Computed values

orthorhombic perovskite BaTiO3, strained +1.12% in shear between [100] and [001]
functional: B3PW91
calculated band gap: 4.11 eV
measured: unstrained BaTiO3 (tetragonal, P4mm): band gap = 3.2 eV

orthorhombic intermetallic La2AuZn3 (space group Pmm2)
functional: HSE06
calculated band gap: 0.00 eV

trigonal Pb4SiGe3 (space group P3m1), -2.25% (10-10) biaxial strain, out-of-plane dimension fixed
functional: HSE06
calculated band gap: 0.00 eV

monoclinic Ba2Nb2O7 (barium niobium oxide) (space group C2/m), at 8 GPa
functional: PBEsol
calculated band gap: 3.00 eV

B2 VFe
functional: LDA
calculated band gap: 0.00 eV

CsK3H4 (space group I4/mmm), at 3 GPa
functional: WC
calculated band gap: 2.17 eV

tetragonal intermetallic CaMgZn2In (space group I-4m2)
functional: HSE06
calculated band gap: 0.00 eV

In2GaAl2N5 (space group I-4m2)
functional: HSE06
calculated band gap: 2.17 eV

monoclinic CsSnF2Br (space group Cm), uniaxially strained by +0.75% along [010]
functional: HSE06
calculated band gap: 3.80 eV

monoclinic AgP2 (silver phosphide) (space group P21/c)
functional: rev-vdW-DF2
calculated band gap: 0.59 eV

rhombohedral In4AlPAs4 (space group R3m), uniaxially strained by -2% along [11-20]
functional: HSE06
calculated band gap: 0.87 eV

monoclinic CaAuO2 (calcium gold oxide) (space group C2/m), keeping the SrAuO2 lattice
functional: LMBJ
calculated band gap: 1.91 eV

rhombohedral intermetallic V2Ta3 (space group R-3m)
functional: HSE06
calculated band gap: 0.00 eV

monoclinic Sr5MgO6 (strontium magnesium oxide) (space group C2/m), under biaxial strain of +1% in the (100) plane
functional: LDA
calculated band gap: 3.24 eV

cubic CsRbMg2Cl6 (cesium rubidium magnesium chloride) (space group Fm-3m)
functional: PBEsol
calculated band gap: 4.19 eV

orthorhombic Al6P5As (space group C222), at 3 GPa
functional: r2SCAN
calculated band gap: 1.74 eV